We ran PBE on Y3Sc2Al2N7 (R3m) (-0.5% biaxial strain in the (0001) plane) and found that its energy relative to the unstrained cell is 0.822 meV/atom and its mean in-plane stress, positive in tension is -2.090 GPa.